First-principles data

Calculations on Cu3AuOS (R3m) (on the lattice of AgCu3OS) with MACE-MPA-0 (machine-learned potential) (remark: doubtful: it relaxed to a cell whose proportions differ from the given one's by over 8%) yield a bulk modulus of 47 GPa.
With GW (G₀W₀@PBE), we obtain for tetragonal perovskite TiPbO3 a calculated band gap of 3.5 eV.